When Mo2 adsorbed on the α-cristobalite SiO₂(101) surface with 4.9 Si-H groups per nm² (most stable horizontal arrangement) is calculated with r²SCAN+rVV10, the shortest Mo-Mo bond length in the cluster is 2.01 Å, the nearest-neighbor distance to a surface O atom is 2.63 Å, the net atomic charge summed over the cluster, Bader method is 0.10 e, the net spin magnetisation of the cluster by Hirshfeld partitioning is 0.1 μ_B and the cluster–substrate binding energy excluding the relaxation of the detached cluster (positive = bound) is 0.43 eV.
When a 4-atom Mo cluster on hydroxylated monoclinic HfO2(-111), with 2.3 terminal OH and 2.3 bridging OH per nm² (most stable horizontal arrangement) is calculated with r²SCAN+rVV10, the shortest Mo-Mo bond length in the cluster is 2.24 Å, the nearest-neighbor distance to a surface O atom is 2.14 Å, the net atomic charge summed over the cluster, Bader method is 0.64 e, the net spin magnetisation of the cluster by Hirshfeld partitioning is 1.6 μ_B and the cluster–substrate binding energy excluding the relaxation of the detached cluster (positive = bound) is 5.44 eV.
When the Mo_2 cluster on a 1T-SnS₂ monolayer (lowest-energy 3D or upright configuration) is calculated with r²SCAN+rVV10, the shortest Mo-Mo bond length in the cluster is 2.27 Å, the nearest-neighbor distance to a surface S atom is 2.35 Å, the net atomic charge summed over the cluster, Bader method is 1.39 e, the net spin magnetisation of the cluster by Hirshfeld partitioning is 1.3 μ_B and the cluster–substrate binding energy excluding the relaxation of the detached cluster (positive = bound) is 3.69 eV.
We ran PBEsol on a 3-atom Mo cluster on bare β-Mo2N(001) (lowest flat-lying form) and found that its shortest Mo-Mo bond length in the cluster is 2.37 Å, its nearest-neighbor distance to a surface N atom is 1.99 Å, its net atomic charge summed over the cluster, Bader method is 0.17 e, its net spin magnetisation of the cluster by Hirshfeld partitioning is 0.0 μ_B and its cluster–substrate binding energy excluding the relaxation of the detached cluster (positive = bound) is 10.27 eV.
We ran PBEsol on a cluster of 2 Mo atoms on the bare RuO₂(110) surface (most stable horizontal arrangement) (remark: the slab's magnetism may be an artefact) and found that its shortest Mo-Mo bond length in the cluster is 2.46 Å, its nearest-neighbor distance to a surface O atom is 1.82 Å, its net atomic charge summed over the cluster, Bader method is 2.01 e, its net spin magnetisation of the cluster by Hirshfeld partitioning is 0.0 μ_B and its cluster–substrate binding energy excluding the relaxation of the detached cluster (positive = bound) is 8.31 eV.
We ran r²SCAN+rVV10 on a 2-atom Mo cluster on bare ZrN(100) (lowest flat-lying form) and found that its shortest Mo-Mo bond length in the cluster is 2.15 Å, its nearest-neighbor distance to a surface N atom is 2.10 Å, its net atomic charge summed over the cluster, Bader method is -0.46 e, its net spin magnetisation of the cluster by Hirshfeld partitioning is 1.0 μ_B and its cluster–substrate binding energy excluding the relaxation of the detached cluster (positive = bound) is 4.54 eV.
When a 2-atom Mo cluster on hydroxylated α-Al2O3(0001), with 15.3 bridging OH per nm² (lowest heaped or upright form) is calculated with r²SCAN+rVV10, the shortest Mo-Mo bond length in the cluster is 2.02 Å, the nearest-neighbor distance to a surface O atom is 2.36 Å, the net atomic charge summed over the cluster, Bader method is 0.07 e, the net spin magnetisation of the cluster by Hirshfeld partitioning is 0.1 μ_B and the cluster–substrate binding energy excluding the relaxation of the detached cluster (positive = bound) is 1.39 eV.
When 5-atom Mo cluster on the clean buckled-dimer Si(100)-p(2×2) surface (lowest-energy 3D or upright configuration) is calculated with r²SCAN+rVV10 (remark: an atom lies within the surface), the shortest Mo-Mo bond length in the cluster is 2.26 Å, the nearest-neighbor distance to a surface Si atom is 2.41 Å, the net atomic charge summed over the cluster, Bader method is 1.42 e, the net spin magnetisation of the cluster by Hirshfeld partitioning is 0.9 μ_B and the cluster–substrate binding energy excluding the relaxation of the detached cluster (positive = bound) is 15.07 eV.
We ran r²SCAN+rVV10 on graphene-supported Mo_4 cluster (most stable horizontal arrangement) and found that its shortest Mo-Mo bond length in the cluster is 2.23 Å, its nearest-neighbor distance to a surface C atom is 2.29 Å, its net atomic charge summed over the cluster, Bader method is 1.30 e, its net spin magnetisation of the cluster by Hirshfeld partitioning is 1.0 μ_B and its cluster–substrate binding energy excluding the relaxation of the detached cluster (positive = bound) is 1.91 eV.
When Mo3/Ta(110) (most stable horizontal arrangement) is calculated with r²SCAN+rVV10, the shortest Mo-Mo bond length in the cluster is 2.50 Å, the nearest-neighbor distance to a surface Ta atom is 2.46 Å, the net atomic charge summed over the cluster, Bader method is -1.05 e, the net spin magnetisation of the cluster by Hirshfeld partitioning is 0.0 μ_B and the cluster–substrate binding energy excluding the relaxation of the detached cluster (positive = bound) is 12.29 eV.
We ran r²SCAN+rVV10 on Mo_6 cluster on the clean α-MoO₃(010) surface (most stable horizontal arrangement) (remark: the flat form isn't level) and found that its shortest Mo-Mo bond length in the cluster is 2.28 Å, its nearest-neighbor distance to a surface O atom is 1.88 Å, its net atomic charge summed over the cluster, Bader method is 6.63 e, its net spin magnetisation of the cluster by Hirshfeld partitioning is 0.5 μ_B and its cluster–substrate binding energy excluding the relaxation of the detached cluster (positive = bound) is 18.40 eV.
We ran r²SCAN+rVV10 on Mo5/Pt(111) (most stable horizontal arrangement) (remark: the program warned about an electronic state) and found that its shortest Mo-Mo bond length in the cluster is 2.37 Å, its nearest-neighbor distance to a surface Pt atom is 2.53 Å, its net atomic charge summed over the cluster, Bader method is 2.70 e, its net spin magnetisation of the cluster by Hirshfeld partitioning is 0.5 μ_B and its cluster–substrate binding energy excluding the relaxation of the detached cluster (positive = bound) is 16.82 eV.
When a 6-atom Mo cluster on bare Si0.5Ge0.5(100), with buckled dimers (p(2×2)) (lowest-energy 3D or upright configuration) is calculated with r²SCAN+rVV10 (remark: may include a change of the surface itself; an atom lies within the surface), the shortest Mo-Mo bond length in the cluster is 2.39 Å, the nearest-neighbor distance to a surface Si atom is 2.46 Å, the net spin magnetisation of the cluster by Hirshfeld partitioning is 0.0 μ_B and the cluster–substrate binding energy excluding the relaxation of the detached cluster (positive = bound) is 14.69 eV.
We ran r²SCAN+rVV10 on a 4-atom Mo cluster on W(110) (lowest flat-lying form) and found that its shortest Mo-Mo bond length in the cluster is 2.54 Å, its nearest-neighbor distance to a surface W atom is 2.54 Å, its net atomic charge summed over the cluster, Bader method is -0.15 e, its net spin magnetisation of the cluster by Hirshfeld partitioning is 0.0 μ_B and its cluster–substrate binding energy excluding the relaxation of the detached cluster (positive = bound) is 15.61 eV.
When Mo_5 on single-layer MoTe₂ (most stable horizontal arrangement) is calculated with r²SCAN+rVV10 (remark: the flat form isn't level), the shortest Mo-Mo bond length in the cluster is 2.05 Å, the nearest-neighbor distance to a surface Te atom is 2.65 Å, the net atomic charge summed over the cluster, Bader method is 0.93 e, the net spin magnetisation of the cluster by Hirshfeld partitioning is 0.0 μ_B and the cluster–substrate binding energy excluding the relaxation of the detached cluster (positive = bound) is 4.40 eV.
When a 2-atom Mo cluster on bare Ta-terminated θ-TaN(0001) (most stable horizontal arrangement) is calculated with PBEsol, the shortest Mo-Mo bond length in the cluster is 2.21 Å, the nearest-neighbor distance to a surface Ta atom is 2.58 Å, the net atomic charge summed over the cluster, Bader method is -0.55 e, the net spin magnetisation of the cluster by Hirshfeld partitioning is 0.0 μ_B and the cluster–substrate binding energy excluding the relaxation of the detached cluster (positive = bound) is 8.86 eV.
When Mo_3 cluster on the bare TiN(111) surface with Ti as the outermost layer (most stable horizontal arrangement) is calculated with PBEsol (remark: includes a change of the slab's own moment; the slab's magnetism may be an artefact), the shortest Mo-Mo bond length in the cluster is 2.25 Å, the nearest-neighbor distance to a surface Ti atom is 2.36 Å, the net atomic charge summed over the cluster, Bader method is -1.57 e, the net spin magnetisation of the cluster by Hirshfeld partitioning is 0.0 μ_B and the cluster–substrate binding energy excluding the relaxation of the detached cluster (positive = bound) is 11.43 eV.
We ran r²SCAN+rVV10 on a 2-atom Mo cluster on monolayer h-BN (lowest heaped or upright form) and found that its shortest Mo-Mo bond length in the cluster is 2.02 Å, its nearest-neighbor distance to a surface N atom is 3.08 Å, its net atomic charge summed over the cluster, Bader method is 0.06 e, its net spin magnetisation of the cluster by Hirshfeld partitioning is 0.1 μ_B and its cluster–substrate binding energy excluding the relaxation of the detached cluster (positive = bound) is 0.35 eV.
When a 3-atom Mo cluster on β-Si3N4(0001) with 6.0 Si-H and 6.0 NH per nm² (lowest form found, including any reaction with the surface) is calculated with r²SCAN+rVV10 (remark: it reacts with the surface, and a lower structure may well be missing), the shortest Mo-Mo bond length in the cluster is 2.36 Å, the nearest-neighbor distance to a surface H atom is 1.84 Å, the net atomic charge summed over the cluster, Bader method is 2.21 e, the net spin magnetisation of the cluster by Hirshfeld partitioning is 1.8 μ_B and the cluster–substrate binding energy excluding the relaxation of the detached cluster (positive = bound) is 6.21 eV.
When a 5-atom Mo cluster on Ag(111) (lowest heaped or upright form) is calculated with r²SCAN+rVV10 (remark: the program warned about an electronic state), the shortest Mo-Mo bond length in the cluster is 2.22 Å, the nearest-neighbor distance to a surface Ag atom is 2.74 Å, the net atomic charge summed over the cluster, Bader method is 1.05 e, the net spin magnetisation of the cluster by Hirshfeld partitioning is 0.9 μ_B and the cluster–substrate binding energy excluding the relaxation of the detached cluster (positive = bound) is 6.94 eV.
When Mo_2 on single-layer WSe₂ (most stable horizontal arrangement) is calculated with r²SCAN+rVV10, the shortest Mo-Mo bond length in the cluster is 2.02 Å, the nearest-neighbor distance to a surface Se atom is 2.77 Å, the net atomic charge summed over the cluster, Bader method is 0.41 e, the net spin magnetisation of the cluster by Hirshfeld partitioning is 0.2 μ_B and the cluster–substrate binding energy excluding the relaxation of the detached cluster (positive = bound) is 1.09 eV.
When a 6-atom Mo cluster on bare C54-TiSi2(001) (lowest flat-lying form) is calculated with r²SCAN+rVV10 (remark: the program warned about an electronic state; the thin slab distorts; the surface is metastable, as it has a lower form), the shortest Mo-Mo bond length in the cluster is 2.37 Å, the nearest-neighbor distance to a surface Si atom is 2.41 Å, the net atomic charge summed over the cluster, Bader method is -0.67 e, the net spin magnetisation of the cluster by Hirshfeld partitioning is 0.1 μ_B and the cluster–substrate binding energy excluding the relaxation of the detached cluster (positive = bound) is 16.22 eV.
When a cluster of 6 Mo atoms on the bare TiC(100) surface (lowest-energy 3D or upright configuration) is calculated with r²SCAN+rVV10, the shortest Mo-Mo bond length in the cluster is 2.42 Å, the nearest-neighbor distance to a surface C atom is 1.98 Å, the net atomic charge summed over the cluster, Bader method is 1.14 e, the net spin magnetisation of the cluster by Hirshfeld partitioning is 1.6 μ_B and the cluster–substrate binding energy excluding the relaxation of the detached cluster (positive = bound) is 13.88 eV.
When a 6-atom Mo cluster on bare NiAl(110) (lowest heaped or upright form) is calculated with r²SCAN+rVV10, the shortest Mo-Mo bond length in the cluster is 2.33 Å, the nearest-neighbor distance to a surface Ni atom is 2.53 Å, the net atomic charge summed over the cluster, Bader method is -0.12 e, the net spin magnetisation of the cluster by Hirshfeld partitioning is 1.2 μ_B and the cluster–substrate binding energy excluding the relaxation of the detached cluster (positive = bound) is 12.79 eV.